[DFT-r2SCAN] InPtZnZr, thin (110)-oriented layer, about 9 Å thick, with Sn for the outermost In (remark: doubtful): electronic density of states near the Fermi level (within about 0.2 eV) = 0.218 states/eV per atom
[DFT-PBEsol] IrLa₂Pd (#11): electronic density of states near the Fermi level (within about 0.2 eV) = 0.563 states/eV per atom
[r2SCAN+SOC] AuRhZr (#107), (110) face, 12.1 Å film: electronic density of states near the Fermi level (within about 0.2 eV) = 0.561 states/eV per atom
[DFT-r2SCAN] MnNi₂Zn (#225), (110) face, 6.0 Å film: electronic density of states near the Fermi level (within about 0.2 eV) = 0.493 states/eV per atom, maximum local spin moment = 4.032 Bohr magnetons
[DFT-PBEsol] Ir (P63/mmc), (0001) surface, 15.5 Å film: electronic density of states near the Fermi level (within about 0.2 eV) = 1.231 states/eV per atom
[DFT-PBEsol] NiPtRu₂ (#160), (112̄0) face, 5.3 Å film: electronic density of states near the Fermi level (within about 0.2 eV) = 1.488 states/eV per atom
[DFT (LDA)] Ge₃Si₃Ta₂W (#5): electronic density of states near the Fermi level (within about 0.2 eV) = 0.274 states/eV per atom
[MS1] CuTaZn₂ (#123), (110) face, 5.9 Å film: electronic density of states near the Fermi level (within about 0.2 eV) = 0.539 states/eV per atom